DFT results

Q: What does PBE+D3(BJ) give for wurtzite indium arsenide(10-10) surface in No. 186 (thickness t = 11.2 Å)?
A: The ionization energy is 4.84 eV.
In the lab, InAs (F-43m) shows an ionisation energy of 5.31 eV (photothreshold).

Task: estimate the revPBE+D3(BJ) result for Ca3SSe2(11-20) surface in No. 187 (thickness t = 6.1 Å).
Answer: ionization energy 4.40 eV

Q: What does GGA-PBE give for the (110) surface of zinc-blende HfC in F-43m (7.1 Å film)?
A: The ionization energy is 3.33 eV.

Q: What does HSE06 hybrid DFT give for a (11-20) film of magnesium selenide (~8 Å thick)?
A: The ionization energy is 6.94 eV.